Simulation summary

| crystal | space group | functional | net magnetic moment μ [Bohr magnetons per atom] |
|---|---|---|---|
| triclinic NbI3Br2 | P-1, triclinic | r²SCAN+D4 | 0.0 |
| Ni8P | I4/mmm | GGA-PBE | 0.3 |
| tetragonal CoNi2Al4 | P4/mmm, tetragonal | r²SCAN | 0.0 |
| RbPF6 | R-3 | r²SCAN | 0.0 |
| tetragonal Cr2Co4GeSi | P4/mmm, tetragonal | GGA-PBE | 1.0 |
| hexagonal BiPO4 | P3121, trigonal | GGA-PBE | 0.0 |
| cubic Cs2FeScO4 | F-43m, cubic | r²SCAN+U | 0.0 |
| Cs2AuBr | Fm-3m | r²SCAN+rVV10 | 0.0 |
| trigonal LuThO2N | P3m1, trigonal | HSE | 0.0 |
| Tl3SbTeSe2 | Cm | r²SCAN+rVV10 | 0.0 |
| RbAuTe2 | P4/mbm | r²SCAN+rVV10 | 0.0 |
| tetragonal MnSn2Te3 | P4/nmm, tetragonal | r²SCAN+rVV10 | 0.0 |
| monoclinic RbNp2O6 | P21/m, monoclinic | r²SCAN | 0.0 |
| Mn2MoO5 | I41/amd | r²SCAN | 0.0 |
| tetragonal Rb3Ni2AuF9 | P4/mmm, tetragonal | r²SCAN+U | 0.0 |
| monoclinic TlHgAu(CN)3 | C2/m, monoclinic | r²SCAN+rVV10 | 0.0 |